When Pb$_{15}$RhTe$_{24}$ in P1, no. 1 is calculated with r2SCAN+rVV10, the shear modulus of elasticity is 11 GPa and the elastic modulus is 29 GPa.
We ran the study of a defect (r2SCAN+rVV10, against HSE06's band edges, with one trapped carrier's self-interaction removed) on arsenic on the selenium site in HgZn$_{2}$Se$_{3}$ in Cc, no. 9 and found that its E$_{form}$ (mid-gap Fermi level, growth conditions favoring the defect) is 1.01 eV and its E$_{form}$ (lowest-energy defect site, midgap E$_{F}$, growth conditions favouring the defect) is 1.01 eV.